Computed values

r2SCAN + dilute-defect thermodynamics run on cubic RuAl (space group Pm-3m), 0.2 at.% Ru-rich (remark: this method missed its lab check on diffusion in compounds; a lower path may exist; uses lower magnetic states in which it wasn't relaxed) finished: Q2V,eff at 300 °C (E_f,2V + Em,2V) = 6.14 eV, effective activation energy for diffusion via the Al interstitial at 300 °C (formation + migration) = 6.21 eV
RPBE + dilute-defect thermodynamics run on Ni5Al3 (space group Cmmm), 0.2 at.% excess Ni, with the a axis shorter than b (remark: the same calculation in r2SCAN missed its lab check on diffusion in compounds; a lower path may exist) finished: effective Ea of diffusion by the divacancy mechanism at 300 °C, c direction, sum of formation and migration energies = 3.18 eV, Q_eff (Al interstitial, ∥ c, 300 °C), formation plus migration = 5.20 eV
RPBE + dilute-defect thermodynamics run on cubic Zr3Al (space group Pm-3m), 0.2 at.% Al-rich (remark: the same calculation in r2SCAN missed its lab check on diffusion in compounds; a lower path may exist) finished: Q2V,eff at 300 °C (E_f,2V + Em,2V) = 6.00 eV